Computed values

## V2N (P-31m), interstitial H, under 1 bar of H2, if no compound forms
PBEsol on rescaled r2SCAN geometries results
remark: not checked against measurements
log10 of the solubility in H atoms per host atom (400 °C): -2.0
log10 of the solubility in H atoms per host atom (800 °C): -2.7

## cubic tantalum monocarbide (Fm-3m, #225), H interstitial, H2 partial pressure of 1 bar, provided no compound precipitates
r2SCAN+rVV10 on rescaled r2SCAN geometries results
remark: not checked against measurements
log10 of the solubility in H atoms per host atom (100 °C): -33.2
log10 of the solubility in H atoms per host atom (400 °C): -19.8
log10 of the solubility in H atoms per host atom (800 °C): -13.6

## HfC (Fm-3m), interstitial H, under 1 bar of H2, if no compound forms
PBEsol on rescaled r2SCAN geometries results
remark: not checked against measurements
log10 of the solubility in H atoms per host atom (100 °C): -14.3
log10 of the solubility in H atoms per host atom (400 °C): -9.3
log10 of the solubility in H atoms per host atom (800 °C): -7.0

## tetragonal dititanium nitride (P4_2/mnm, #136), H interstitial, H2 partial pressure of 1 bar, provided no compound precipitates
RPBE on rescaled r2SCAN geometries results
remark: not checked against measurements
log10 of the solubility in H atoms per host atom (800 °C): -2.4

## cubic titanium mononitride (Fm-3m, #225), H interstitial, H2 partial pressure of 1 bar, provided no compound precipitates
RPBE on rescaled r2SCAN geometries results
remark: not checked against measurements
log10 of the solubility in H atoms per host atom (100 °C): -37.4
log10 of the solubility in H atoms per host atom (400 °C): -22.1
log10 of the solubility in H atoms per host atom (800 °C): -15.1

## IrSi (Pnma), interstitial H, under 1 bar of H2, if no compound forms
r2SCAN+rVV10 on rescaled r2SCAN geometries results
remark: not checked against measurements
log10 of the solubility in H atoms per host atom (100 °C): -10.9
log10 of the solubility in H atoms per host atom (400 °C): -7.4
log10 of the solubility in H atoms per host atom (800 °C): -5.8

## Cu (Fm-3m), H trapped at a vacancy, vacancies in equilibrium, under 1 bar of H2, if no compound forms
PBEsol on rescaled r2SCAN geometries results
remark: not checked against measurements
log10 of the solubility in H atoms per host atom (100 °C): -19.2
log10 of the solubility in H atoms per host atom (400 °C): -11.8
log10 of the solubility in H atoms per host atom (800 °C): -8.3

## cubic rhodium aluminide (Pm-3m, #221), H interstitial, H2 partial pressure of 1 bar, provided no compound precipitates
r2SCAN results
remark: not checked against measurements
log10 of the solubility in H atoms per host atom (100 °C): -22.0
log10 of the solubility in H atoms per host atom (400 °C): -13.4
log10 of the solubility in H atoms per host atom (800 °C): -9.4

## Ti (P63/mmc), H trapped at a vacancy, vacancies in equilibrium, under 1 bar of H2, if no compound forms
r2SCAN+rVV10 on rescaled r2SCAN geometries results
remark: not checked against measurements
log10 of the solubility in H atoms per host atom (100 °C): -24.0
log10 of the solubility in H atoms per host atom (400 °C): -14.5
log10 of the solubility in H atoms per host atom (800 °C): -10.1

## cubic molybdenum (Im-3m, #229), H interstitial, H2 partial pressure of 1 bar, provided no compound precipitates
PBEsol on rescaled r2SCAN geometries results
log10 of the solubility in H atoms per host atom (100 °C): -10.0
log10 of the solubility in H atoms per host atom (400 °C): -6.8
log10 of the solubility in H atoms per host atom (800 °C): -5.4

## hexagonal tantalum mononitride (P-6m2, #187), H interstitial, H2 partial pressure of 1 bar, provided no compound precipitates
r2SCAN+rVV10 on rescaled r2SCAN geometries results
remark: not checked against measurements
log10 of the solubility in H atoms per host atom (100 °C): -17.4
log10 of the solubility in H atoms per host atom (400 °C): -11.4
log10 of the solubility in H atoms per host atom (800 °C): -8.7

## cubic iridium (Fm-3m, #225), H interstitial, H2 partial pressure of 1 bar, provided no compound precipitates
PBEsol on rescaled r2SCAN geometries results
log10 of the solubility in H atoms per host atom (100 °C): -13.5
log10 of the solubility in H atoms per host atom (400 °C): -8.7
log10 of the solubility in H atoms per host atom (800 °C): -6.4

## cubic palladium (Fm-3m, #225), H at a vacancy trap site, vacancies in thermal equilibrium, H2 partial pressure of 1 bar, neglecting compound formation
RPBE on rescaled r2SCAN geometries results
remark: not checked against measurements; run without spin, though r2SCAN would give the crystal moments
log10 of the solubility in H atoms per host atom (100 °C): -14.4
log10 of the solubility in H atoms per host atom (400 °C): -9.1
log10 of the solubility in H atoms per host atom (800 °C): -6.6

## TiAl (P4/mmm), interstitial H, under 1 bar of H2, if no compound forms
PBEsol on rescaled r2SCAN geometries results
remark: not checked against measurements; run without spin, though r2SCAN would give the crystal moments
log10 of the solubility in H atoms per host atom (800 °C): -2.3

## hexagonal ruthenium metal (P6_3/mmc, #194), H at a vacancy trap site, vacancies in thermal equilibrium, H2 partial pressure of 1 bar, neglecting compound formation
PBEsol on rescaled r2SCAN geometries results
remark: not checked against measurements
log10 of the solubility in H atoms per host atom (100 °C): -38.6
log10 of the solubility in H atoms per host atom (400 °C): -22.8
log10 of the solubility in H atoms per host atom (800 °C): -15.4

## cubic ruthenium aluminide (Pm-3m, #221), H interstitial, H2 partial pressure of 1 bar, provided no compound precipitates
RPBE on rescaled r2SCAN geometries results
remark: not checked against measurements
log10 of the solubility in H atoms per host atom (100 °C): -10.3
log10 of the solubility in H atoms per host atom (400 °C): -7.0
log10 of the solubility in H atoms per host atom (800 °C): -5.5

## tetragonal Ti2CN (I4_1/amd, #141), H interstitial, H2 partial pressure of 1 bar, provided no compound precipitates
r2SCAN results
remark: not checked against measurements
log10 of the solubility in H atoms per host atom (100 °C): -27.1
log10 of the solubility in H atoms per host atom (400 °C): -16.5
log10 of the solubility in H atoms per host atom (800 °C): -11.7

## tetragonal copper dialuminide (I4/mcm, #140), H interstitial, H2 partial pressure of 1 bar, provided no compound precipitates
PBEsol on rescaled r2SCAN geometries results
remark: not checked against measurements
log10 of the solubility in H atoms per host atom (100 °C): -7.8
log10 of the solubility in H atoms per host atom (400 °C): -5.7
log10 of the solubility in H atoms per host atom (800 °C): -4.7

## cubic elemental silver (Fm-3m, #225), H at a vacancy trap site, vacancies in thermal equilibrium, H2 partial pressure of 1 bar, neglecting compound formation
RPBE on rescaled r2SCAN geometries results
remark: not checked against measurements
log10 of the solubility in H atoms per host atom (100 °C): -19.1
log10 of the solubility in H atoms per host atom (400 °C): -11.5
log10 of the solubility in H atoms per host atom (800 °C): -8.0

## IrO2 (P42/mnm), interstitial H, under 1 bar of H2, if no compound forms
RPBE on rescaled r2SCAN geometries results
remark: not checked against measurements
log10 of the solubility in H atoms per host atom (100 °C): -8.9
log10 of the solubility in H atoms per host atom (400 °C): -6.5
log10 of the solubility in H atoms per host atom (800 °C): -5.4

## hexagonal zirconium diboride (P6/mmm, #191), H interstitial, H2 partial pressure of 1 bar, provided no compound precipitates
RPBE on rescaled r2SCAN geometries results
remark: not checked against measurements
log10 of the solubility in H atoms per host atom (100 °C): -25.1
log10 of the solubility in H atoms per host atom (400 °C): -15.5
log10 of the solubility in H atoms per host atom (800 °C): -11.1

## cubic zirconium monocarbide (Fm-3m, #225), H interstitial, H2 partial pressure of 1 bar, provided no compound precipitates
RPBE on rescaled r2SCAN geometries results
remark: not checked against measurements
log10 of the solubility in H atoms per host atom (100 °C): -14.8
log10 of the solubility in H atoms per host atom (400 °C): -9.6
log10 of the solubility in H atoms per host atom (800 °C): -7.2

## trigonal tantalum hemicarbide (P-3m1, #164), H interstitial, H2 partial pressure of 1 bar, provided no compound precipitates
RPBE on rescaled r2SCAN geometries results
remark: not checked against measurements
log10 of the solubility in H atoms per host atom (100 °C): -3.0
log10 of the solubility in H atoms per host atom (400 °C): -3.2
log10 of the solubility in H atoms per host atom (800 °C): -3.3

## PtAl2 (Fm-3m), interstitial H, under 1 bar of H2, if no compound forms
r2SCAN+rVV10 on rescaled r2SCAN geometries results
remark: not checked against measurements
log10 of the solubility in H atoms per host atom (100 °C): -11.2
log10 of the solubility in H atoms per host atom (400 °C): -7.4
log10 of the solubility in H atoms per host atom (800 °C): -5.5